Crystal; Case; Functional; Remark; Atoms-in-molecules (AIM) charge of the reacting La atom at the transition state [e]; Atoms-in-molecules (AIM) charge of the reacting O atom at the transition state [e]; Atoms-in-molecules (AIM) charge of the reacting Si atom at the transition state [e]; Atoms-in-molecules (AIM) charge of the reacting N atom at the transition state [e]
OH-terminated hexagonal La2O3(0001) at a coverage of 10.0 OH nm⁻²; "reaction SiMe3(NMe2) → SiMe3* + NMe2* (with further changes of bonds; SiMe3(NMe2) = (dimethylamino)trimethylsilane), cell footprint 1.20 nm²"; r2SCAN+rVV10; "the slab has a lower form; the surface has many forms, and lower ones may exist"; 2.11; -1.42; 3.01; -1.34